Simulation summary

compound & symmetry & theory & result \\
\hline
WMo$_6$Cr & P4/mmm & r2SCAN meta-GGA & optical absorption per unit volume of a small spherical particle in water between 400 and 700 nm 9.2 μm²/μm³; optical absorption per unit volume of a small spherical particle in water between 700 and 1350 nm 3.8 μm²/μm³ \\
Ni$_2$Au$_2$Zn$_3$ & C2/m & r2SCAN meta-GGA & average interband contribution to Im(ε) in the 800–2500 nm range 31 \\
CaLaSbTe & R3m & r2SCAN+rVV10 & formation energy relative to the convex hull 62 meV atom⁻¹; E$_{coh}$ 4.60 eV/atom; mass per unit volume 5.26 g/cm3; heat of formation with spin-orbit effects included -1.659 eV/atom \\
α-FeSO$_3$·3H$_2$O & - & r2SCAN+U+rVV10 & electron density-of-states effective mass 24 m₀; effective conduction band density of states (300 K) 3e+21 cm^-3; ΔE to next CB (same spin) 0.05 eV; valence-band density-of-states effective mass 18 m₀; 300 K effective density of valence-band states N$_V$ 2e+21 cm^-3; splitting between the top valence band and the next same-spin band 0.13 eV \\